DFT results

PBEsol run on C15 LaPt2 finished: bulk elastic modulus = 166 GPa
r²SCAN run on tetragonal Hf1 O8 Si2 Sn1 (space group I-4m2, #119) finished: bulk elastic modulus = 227 GPa
MACE-MPA-0 (machine-learned potential) run on W2CrO9 (space group Cmmm) finished: bulk elastic modulus = 135 GPa
SevenNet-l3i5 (machine-learned potential) run on trigonal Eu3 S1 Te2 (space group P-3m1, #164) finished: bulk elastic modulus = 30 GPa
SevenNet-0 (machine-learned potential) run on tetragonal Co2 Cu1 O3 (space group I4/mmm, #139) (remark: not the ground state; doubtful: it relaxed to a cell whose proportions differ from the given one's by over 8%) finished: bulk elastic modulus = 168 GPa
PET-OMat-S (machine-learned potential) run on Fe2CoMn (space group Cmcm) finished: bulk elastic modulus = 132 GPa
PET-OMat-S (machine-learned potential) run on tetragonal C3 Sn1 (space group P-4m2, #115) finished: bulk elastic modulus = 200 GPa
PW91 run on w-BN finished: bulk elastic modulus = 375 GPa [measured: bulk modulus = 400 GPa (wurtzite, 300 K)]
PET-MAD-S 1.6 (machine-learned potential) run on rhombohedral C3 Si1 Sn1 (space group R3m, #160) finished: bulk elastic modulus = 187 GPa
MACE-MPA-0 (machine-learned potential) run on orthorhombic Mo1 N2 Zr3 (space group Imm2, #44) finished: bulk elastic modulus = 172 GPa
Stillinger-Weber (force field) run on Zn3STe2 (space group P3m1) finished: bulk elastic modulus = 83 GPa
PET-OMat-S (machine-learned potential) run on trigonal C1 Hf1 W1 (space group P3m1, #156) finished: bulk elastic modulus = 219 GPa
PET-OMAD-S+D3(BJ) (machine-learned potential) run on monoclinic Hf4 S7 Se1 (space group Pm, #6) finished: bulk elastic modulus = 45 GPa
SevenNet-0 (machine-learned potential) run on B2 MgLi (space group Pm-3m, #221) finished: bulk elastic modulus = 28 GPa
GFN1-xTB (tight binding) run on Ru7Co (space group Amm2) finished: bulk elastic modulus = 218 GPa
SevenNet-l3i5 (machine-learned potential) run on zinc-blende CdS (space group F-43m) finished: bulk elastic modulus = 53 GPa [measured: CdS (P63mc): bulk modulus = 62 GPa]